Computed values

When Bi3Br9Ga2Te3 in No. 12 (no spin) is calculated with r2SCAN+D4, the calculated band gap is 1.2 eV.
When F6LiV2 in No. 149 is calculated with r2SCAN+U, the formation energy is -3.1 eV/atom.
When H2MnNiO4 in No. 6 is calculated with r2SCAN+U+rVV10, the net magnetic moment is 0.0 μB/atom.
When B2Ni2U in No. 51 is calculated with DFT-r2SCAN, the volume is 11 Å³/atom.
We ran PET-MAD, harmonic (on a structure that the potential relaxed and DFT didn't) on HgTe2Tl2 in No. 43 and found that its lowest optical phonon at Γ (negative if imaginary) by a learned potential is 19 cm⁻¹, its highest phonon at Γ without the LO shift by a learned potential is 134 cm⁻¹, its lowest phonon among the waves that double the cell (negative if imaginary) by a learned potential is 6 cm⁻¹, its most imaginary phonon (negative, or 0 if there is none) by a learned potential is -8 cm⁻¹ and its top of the phonon spectrum by a learned potential is 136 cm⁻¹.
When ThCr2Si2-type SrCo2Si2 in I4/mmm is calculated with DFT-r2SCAN, the density is 5.26 g/cm³, the cohesive energy is 4.57 eV/atom and the states at Fermi level is 0.315 per eV per atom.
When BaY2S4 in Cmcm is calculated with r2SCAN+rVV10, the formation energy is -2.5 eV/atom.
When GeBrCl in Pmn21 is calculated with rev-vdW-DF2, the calculated band gap is 1.9 eV.